Task: estimate the PET-OMat-S (machine-learned potential) result for TaWNiAl (space group No. 216).
Answer: longitudinal speed of sound in a polycrystal 4.604 km/s, transverse speed of sound in a polycrystal 2.155 km/s and elastic Debye temperature 291.9 K

Q: What does MACE-MPA-0 (machine-learned potential) give for Ba$_{2}$OsCoO$_{6}$ (space group No. 225) (remark: not the ground state)?
A: The longitudinal speed of sound in a polycrystal is 4.699 km/s, the transverse speed of sound in a polycrystal is 2.437 km/s and the elastic Debye temperature is 338.1 K.

Task: estimate the MACE-MPA-0 (machine-learned potential) result for LiMgPtBi (space group No. 216) (with the lattice vectors of LiMgPtSb).
Answer: longitudinal speed of sound in a polycrystal 3.465 km/s, transverse speed of sound in a polycrystal 1.341 km/s and elastic Debye temperature 174.4 K

Q: What does GGA-PBEsol give for SrCr$_{2}$O$_{5}$ (space group No. 11) (with the lattice vectors of SrV$_{2}$O$_{5}$)?
A: The longitudinal speed of sound in a polycrystal is 5.217 km/s, the transverse speed of sound in a polycrystal is 2.975 km/s and the elastic Debye temperature is 418.5 K.

Task: estimate the GGA-PBEsol result for NbS (niobium monosulfide) (space group No. 109).
Answer: longitudinal speed of sound in a polycrystal 7.049 km/s, transverse speed of sound in a polycrystal 3.917 km/s and elastic Debye temperature 525.1 K

Task: estimate the SevenNet-l3i5+D3(BJ) (machine-learned potential) result for Sr2NF (space group Fd-3m).
Answer: longitudinal speed of sound in a polycrystal 4.745 km/s, transverse speed of sound in a polycrystal 2.755 km/s and elastic Debye temperature 343.0 K

Task: estimate the SevenNet-0 (machine-learned potential) result for TbPd4Au (space group F-43m).
Answer: longitudinal speed of sound in a polycrystal 3.764 km/s, transverse speed of sound in a polycrystal 1.564 km/s and elastic Debye temperature 201.2 K

Task: estimate the r2SCAN meta-GGA result for Fe$_{9}$Co$_{2}$Ni (space group No. 123).
Answer: longitudinal speed of sound in a polycrystal 6.266 km/s, transverse speed of sound in a polycrystal 3.506 km/s and elastic Debye temperature 514.5 K

Task: estimate the r2SCAN meta-GGA result for V$_{2}$Al (space group No. 69).
Answer: longitudinal speed of sound in a polycrystal 7.242 km/s, transverse speed of sound in a polycrystal 3.889 km/s and elastic Debye temperature 538.8 K

Q: What does r2SCAN meta-GGA give for CoRu$_{2}$Cu (space group No. 123)?
A: The longitudinal speed of sound in a polycrystal is 5.442 km/s, the transverse speed of sound in a polycrystal is 2.848 km/s and the elastic Debye temperature is 408.4 K.

Task: estimate the GGA-PBEsol result for Cr$_{2}$SnC (space group No. 160).
Answer: longitudinal speed of sound in a polycrystal 5.364 km/s, transverse speed of sound in a polycrystal 2.725 km/s and elastic Debye temperature 391.8 K

Task: estimate the GGA-PBEsol result for Rh$_{3}$Co$_{2}$ (space group No. 65).
Answer: longitudinal speed of sound in a polycrystal 6.101 km/s, transverse speed of sound in a polycrystal 3.328 km/s and elastic Debye temperature 476.6 K